DFT results

- Al (space group Fm-3m), 1/2⟨110⟩ 60-degree dislocation, Burgers vector b = 1/2⟨110⟩, line direction ξ = ⟨110⟩, glide on (111), dipole supercell, d_core–core = 24 Å: DFT-PBEsol (remark: not checked against measurements; the shear moduli aren't converged; includes a splitting whose width the cell sets) core energy (core radius b) 0.109 eV/Å